DFT results

Formula  Space group  Case  Theory  Remark  ⁸⁹Y Fermi contact coupling a_iso [MHz]  Anisotropic ⁸⁹Y hyperfine parameter b (A∥ = a + 2b) [MHz]
α-quartz germanium(IV) oxide  -  N_O–Y_Ge pair, charge +1, spin 1/2, about C1 symmetry, nucleus: Y with 5 O at 2.05 to 2.81 Å and 1 N at 2.37 Å, part of the defect, 2.37 Å from the atom with the most spin  DD-PBE0 on HSE06 geometries  a lower, rearranged state exists; the isotropic part lacks core polarization  7.28  -0.83
cubic Y2O3  Ia-3  Cl on O's site, charge -1, spin 1, about C1 symmetry, nucleus: Y with 5 O at 2.18 to 2.45 Å and 1 Cl at 2.66 Å, with the most spin  PBEsol on HSE06 geometries  hardly checked against measurements for such a metal; the orbital term is left out, and may be large; the isotropic part lacks core polarization  -42.8  -2.31